DFT results

| Formula | Functional | Remark | Result |
|---|---|---|---|
| vapor-phase SiCl2 insertion into a bond of TaI5 producing Ta(SiCl2I)I4 | PW6B95-D3(BJ)//ωB97X-D3(BJ) | the same calculation in ωB97M-V missed its lab check on transition metals' reaction enthalpies; the bond is only partly broken in the product | H(products) − H(reactants) at 298 K -142.1 kJ mol⁻¹ |
| gas-phase reaction ZrCl4 + NH3 → ZrCl3(NH2) + HCl | CCSD(T)//PBE0-D3(BJ) | not checked against measurements | molar enthalpy of reaction, Δ_rH_m, at 298 K 75.8 kJ mol⁻¹ |
| gas-phase reaction TeH(OtBu) → TeH(OH) + Me2C=CH2 | ωB97M(2)//PBE0-D3(BJ) | not checked against measurements | molar enthalpy of reaction, Δ_rH_m, at 298 K 71.1 kJ mol⁻¹ |
| the gas-phase reaction TiH(OtBu)3 → Ti(OtBu)2 + tBuOH | ωB97M-V//PBE0-D3(BJ) | not checked against measurements; unsure, as CCSD(T) disagrees | molar enthalpy of reaction, Δ_rH_m, at 298 K 270.6 kJ mol⁻¹; G(products) − G(reactants) at 298 K and 1 bar 206 kJ mol⁻¹; G(products) − G(reactants) at 500 K and 1 bar 158 kJ mol⁻¹; G(products) − G(reactants) at 700 K and 1 bar 111 kJ mol⁻¹ |